1. Cu at the grain boundary of a Σ13 (510)[001] symmetric tilt bicrystal of bcc Mo, interstitial, 3.95 solute atoms per nm²: LAK + Landauer transport (remark: the same calculation in r2SCAN missed its lab check on pure metals' clean boundaries; may not be converged) solute-induced increase in specific grain boundary resistance 0.123 fΩ m², resistance–area product (RA) 0.748 fΩ m², mean reflection coefficient for electrons 47.2 %, ballistic Landauer conductance per unit area 0.6308 ×10¹⁵ S/m²
2. Cl-decorated Σ3(112)/[1-10] STGB in fcc-Cu, substituting for Cu, 1.6 solute atoms per nm²: LAK + Landauer transport (remark: the same calculation in r2SCAN missed its lab check on pure metals' clean boundaries; may not be converged) solute-induced increase in specific grain boundary resistance 0.258 fΩ m², resistance–area product (RA) 0.367 fΩ m², mean reflection coefficient for electrons 29.2 %, ballistic Landauer conductance per unit area 0.7959 ×10¹⁵ S/m²